First-principles data

r2SCAN molecular dynamics predicts that the gallium recoil atom in gallium nitride (GaN) (P63mc) (wurtzite phase, 51.4 eV PKA bonded to 4 N, 192 atoms, T = 0 K, launched ~3° off [000-1] and 69° off the vector to a bonded neighbor, aimed to miss the N atom 3.2 Å ahead by 0.2 Å, one MD run) has a number of atoms left out of place (interstitial, shifted or on another element's site) of 2, a number of atoms that took a like atom's site of 0.00 and a final distance of the struck atom from its site of 0.0 Å.
r2SCAN molecular dynamics gives the silicon recoil atom in Si3N4 (β-Si3N4 lattice, 4 N nearest neighbours, 182-atom supercell, 0 K, displacement direction [-0.54 0.06 0.49 -1], 34° from the closest bond direction, line passing 0.3 Å from the Si atom 3.0 Å ahead, one trajectory after a 97.2 eV kick) a number of atoms left out of place (interstitial, shifted or on another element's site) of 4, a number of atoms that took a like atom's site of 0.00 and a final distance of the struck atom from its site of 2.2 Å.